DFT results

## B11 TiCu, biaxially strained by -1% in the (100) plane
PBEsol results
remark: doubtful
distance from Ti to its farthest first-shell neighbor: 3.121 Å

## orthorhombic Hf₂TiN₃ (space group Immm), biaxially strained by -1.5% in the (010) plane
PBEsol results
distance from Ti to its farthest first-shell neighbor: 2.220 Å
out-of-plane strain normal to (010): 0.607 %

## orthorhombic TiNbGe₂ (space group Cmmm)
PBEsol results
distance from Ti to its farthest first-shell neighbor: 2.577 Å

## orthorhombic HfTi₃O₈ (space group Cmmm), ε_[010] = -1.5%, uniaxial
PBEsol results
distance from Ti to its farthest first-shell neighbor: 1.979 Å

## Ge2ZrTiO6 (space group Pmm2), at 6 GPa
PBEsol results
distance from Ti to its farthest first-shell neighbor: 1.717 Å
change in cell volume: -5.580 %

## WTiO4 (space group Cmmm), -2% uniaxial strain along [100]
PBE results
distance from Ti to its farthest first-shell neighbor: 2.024 Å
average strain perpendicular to the loading direction: 0.417 %

## Hf3Zr2TiN6 (space group Cm), -1% uniaxial strain along [100]
PBE results
distance from Ti to its farthest first-shell neighbor: 2.265 Å
average strain perpendicular to the loading direction: 0.212 %

## monoclinic TiMo (space group C2/m), ε_[001] = +2.25%, uniaxial
LDA results
distance from Ti to its farthest first-shell neighbor: 3.410 Å
average strain perpendicular to the loading direction: -0.654 %

## orthorhombic SrTiO₃ (space group Amm2)
PBEsol results
distance from Ti to its farthest first-shell neighbor: 1.995 Å

## HfTiI8 (space group P2), -1% uniaxial strain along [100]
PBE+D3(BJ) results
distance from Ti to its farthest first-shell neighbor: 2.952 Å
average strain perpendicular to the loading direction: 0.231 %

## orthorhombic TiNbSi₄ (space group F222), biaxially strained by -1.5% in the (001) plane
PBEsol results
distance from Ti to its farthest first-shell neighbor: 3.188 Å
out-of-plane strain normal to (001): 0.553 %

## orthorhombic Ti₂VMn₂Zn₃ (space group Amm2), biaxially strained by +2% in the (001) plane
PBEsol results
remark: doubtful
distance from Ti to its farthest first-shell neighbor: 3.144 Å
out-of-plane strain normal to (001): -2.879 %

## ZrTiSiGe (space group Pm), +0.8% uniaxial strain along [010]
PBEsol results
distance from Ti to its farthest first-shell neighbor: 2.896 Å
average strain perpendicular to the loading direction: -0.245 %

## Y2HfTiO7 (space group Cm), -2% biaxial strain in the (010) plane
PBE results
distance from Ti to its farthest first-shell neighbor: 1.922 Å
out-of-plane strain normal to (010): 2.695 %

## orthorhombic ZrTiH₂ (space group Pmmm), biaxially strained by +1% in the (010) plane
PBE results
distance from Ti to its farthest first-shell neighbor: 1.902 Å
out-of-plane strain normal to (010): -0.819 %

## Ti3Cu2Al (space group Pmmn), +2.4% uniaxial strain along [010]
r²SCAN results
distance from Ti to its farthest first-shell neighbor: 3.009 Å

## orthorhombic ZrTiSi₄ (space group F222), ε_[001] = +2%, uniaxial
PBEsol results
distance from Ti to its farthest first-shell neighbor: 2.880 Å
average strain perpendicular to the loading direction: -0.291 %

## orthorhombic BaPbTi₂O₆ (space group Pmm2), biaxially strained by +3% in the (100) plane
PBE results
distance from Ti to its farthest first-shell neighbor: 2.082 Å
out-of-plane strain normal to (100): -2.053 %

## Ti2IrPtSi4 (space group Pm), +3% biaxial strain in the (100) plane
LDA results
distance from Ti to its farthest first-shell neighbor: 3.177 Å
out-of-plane strain normal to (100): -2.584 %

## TiPtS4 (space group P2/m), at 3 GPa
PBE+D3(BJ) results
distance from Ti to its farthest first-shell neighbor: 2.424 Å
change in cell volume: -5.894 %

## monoclinic Ti₂Si₂N₄SO (space group Cm), biaxially strained by -1.5% in the (001) plane
PBE results
distance from Ti to its farthest first-shell neighbor: 2.255 Å
out-of-plane strain normal to (001): 0.249 %

## TiNiAl4 (space group Amm2)
PBEsol results
distance from Ti to its farthest first-shell neighbor: 2.951 Å

## orthorhombic CaTiO₃ (space group Pnma)
r²SCAN results
distance from Ti to its farthest first-shell neighbor: 1.966 Å

## orthorhombic Zr₃NbTi₄Si₈ (space group Pmm2), biaxially strained by +1.6% in the (010) plane
PBE results
distance from Ti to its farthest first-shell neighbor: 3.036 Å
out-of-plane strain normal to (010): -1.586 %

## monoclinic TiMo₃Se₄Te₄ (space group Pm), biaxially strained by +1.2% in the (001) plane
rev-vdW-DF2 results
distance from Ti to its farthest first-shell neighbor: 2.802 Å
out-of-plane strain normal to (001): -1.094 %

## KLaTi2O6 (space group Amm2), -1% uniaxial strain along [001]
PBE results
distance from Ti to its farthest first-shell neighbor: 2.056 Å
average strain perpendicular to the loading direction: 0.155 %

## orthorhombic HfTi₂VO₈ (space group Pmmm)
PBE results
distance from Ti to its farthest first-shell neighbor: 2.052 Å

## monoclinic Ti₇IrSi₈ (space group Pm), biaxially strained by +0.5% in the (001) plane
PBEsol results
distance from Ti to its farthest first-shell neighbor: 2.730 Å
out-of-plane strain normal to (001): -0.499 %

## orthorhombic ZrTi₄N₅ (space group Immm), pressure: 1.5 GPa
PBEsol results
distance from Ti to its farthest first-shell neighbor: 2.177 Å
change in cell volume: -0.507 %

## monoclinic Ti₃VSi₄ (space group Pm), pressure: 5 GPa
PBEsol results
distance from Ti to its farthest first-shell neighbor: 2.704 Å
change in cell volume: -2.872 %

## orthorhombic Ti₂VC₃ (space group Immm), biaxially strained by -0.5% in the (100) plane
PBEsol results
distance from Ti to its farthest first-shell neighbor: 2.134 Å
out-of-plane strain normal to (100): 0.272 %

## TiVSi2 (space group Cmmm), at 8 GPa
PBE results
distance from Ti to its farthest first-shell neighbor: 2.825 Å
change in cell volume: -4.904 %